Computed values

* Sr2ZnO2I2 (C2/m): HSE06, on the structure from r2SCAN+rVV10, of the electrons alone, at long wavelengths birefringence in HSE06 0.081, refractive index in HSE06 1.984
* Sr2RhH2 (I4/mmm): PBEsol volume 21.1 Å³/atom
* CsLi3F4 (P-62c): r2SCAN quadrupole resonance frequency of ⁷Li 0.214 MHz, quadrupole coupling of ⁷Li 0.429 MHz
* MgIn2Sn2 (C2/m): r2SCAN volume 25.4 Å³/atom
* Ca2TaWN4 (P-6m2): linear response in PBEsol electron-phonon coupling λ 0.72
* Cs3RbO2 (R-3m): r2SCAN+rVV10 with independent particles and r2SCAN+rVV10's gap electronic permittivity by independent particles 4.38, spread of the onset of absorption between polarisations 0.18 eV
* La2CuFeO6 (I4/m): r2SCAN+U, averaged at 300 K mean hole mass 0.54 mₑ
* Li8PbO6 (R-3), start: r²SCAN: GW (G0W0@r2SCAN) computed band gap 4.97 eV
* LiCu2P2 (I4/mmm): PBE density 4.49 g/cm³, energy above competing phases -21 meV/atom, cohesive energy 3.46 eV/atom, states at Fermi level 0.20 per eV per atom
* Sr2TiSnO6 (P21/c): r2SCAN density 5.78 g/cm³, energy above competing phases 7 meV/atom, cohesive energy 5.82 eV/atom
* HfGe2O6 (P-31m): r2SCAN+rVV10 volume 10.3 Å³/atom
* Ag9Au7S8 (R-3m): HSE06 computed least direct gap 1.77 eV, computed band gap with spin-orbit coupling 1.73 eV
* PbTeO3 (R3m): a calculation of effective masses (r2SCAN on HSE06's structure, without spin-orbit coupling) mean hole mass in r2SCAN 0.47 mₑ, density-of-states mass of the electrons 0.38 mₑ, electron mass in the lightest direction 0.36 mₑ, electron mass in the heaviest direction 0.46 mₑ, electrons' distance to the next band at their edge 0.41 eV, density-of-states mass of the holes 0.47 mₑ
* PbHg2I6 (P1): r2SCAN+rVV10 formation energy -0.45 eV/atom
* MgCdPtO4 (Imma): r2SCAN formation energy -1.53 eV/atom
* AuCdSb (F-43m): anisotropic Eliashberg theory in PBEsol superconducting temperature by anisotropic Eliashberg theory 0.2 K